Computed values

At the PET-OMAD-S (machine-learned potential) level, a neutral titanium vacancy defect (site 1 of 2) in ordered TiMoS0.5Se3.5 in #156 (relative to the pure elements, supercell of 36 atoms) (remark: doubtful: it includes the strain energy of another functional's geometry) shows a formation energy of 4.17 eV.
According to DFT-PBEsol, NbPtSi (110) in #62 (6.6 Å thick film) (remark: doubtful: this method may have relaxed the cell to another structure than the given one) has a surface energy per unit area of 2.49 J/m2.
According to B1WC, AlNaSe2 in #122 has a theoretical bandgap energy of 3.63 eV.
According to HSE06+D3, Ca2CdI6 in #162 has a lattice parameter a of 7.683 Å, a unit cell dimension c of 7.158 Å, a ρ_calc of 4.329 g/cm3, an average nearest-neighbor distance ⟨dNN⟩ of 3.050 Å and an average interlayer distance d of 7.158 Å.
According to PET-OMat-S (machine-learned potential), MoNb2V in #216 has a V/N of 16.4 Å3/atom.
According to DFT-PBEsol, C6N6PtRb2 in #162 has a single-crystal elastic constant C44 of 9.54 GPa, a Voigt-Reuss-Hill Poisson ratio ν_VRH of 0.351, a longitudinal sound velocity vl (polycrystalline) of 2.944 km/s, a polycrystalline shear wave velocity of 1.411 km/s and a Debye characteristic temperature from elastic data of 165.7 K.
According to HSEsol, BiGaGe2 (110) in #122 (4.2 Å thick film) (remark: doubtful: it includes the strain energy of another functional's geometry) has a surface energy per unit area of 0.72 J/m2.
At the r²SCAN+rVV10+SOC level, AlZnZr2 (010) in #38 (5.0 Å thick film) shows a work function of 3.36 eV.
According to DFT-HSE06, a neutral H interstitial in Zr2Cu2Ga3 in P21/m (28-atom cell, from the pure elements) (remark: doubtful: it includes the strain energy of another functional's geometry) has a formation energy of -0.13 eV.
According to DFT-HSE06, GeO4Ra2 (001) in #139 (13.3 Å thick film) has an average nearest-neighbor distance ⟨dNN⟩ of 2.163 Å, a film thickness (nucleus to nucleus) of 10.58 Å and a minimum nearest-neighbour distance of 1.828 Å.
According to DFT-HSE06, a (11-20) film of ZnSnSbBi (about 9 Å thick (on the ordered crystal's own axes), with P for the outermost Bi) has a CBM depth below vacuum of 4.34 eV.
According to DFT-PBEsol, GaIn2N3Ti9 in #164 has a heat of formation of -1.03 eV per atom.
According to HISS, CuPd2Zr in #59 has a near-Fermi-level density of states (DOS, window half-width ≈ 0.4 eV) of 0.319 states/eV per atom.
At the DFT-PBEsol level, a substitutional nickel impurity at the iron site in FeIr5 in #123 (1/8 substitution) shows a substitution energy E_sub of 0.06 eV.
At the r²SCAN+SOC level, a neutral carbon vacancy defect (site 2 of 3) in C5OZr6 in #12 (relative to the pure elements, supercell of 36 atoms) (remark: doubtful: it includes the strain energy of another functional's geometry) shows a formation energy of 1.90 eV.
According to DFT-PBEsol, the (10-10) surface of Ti5Ru in P63/mmc (4.7 Å film) has a work function of 3.85 eV.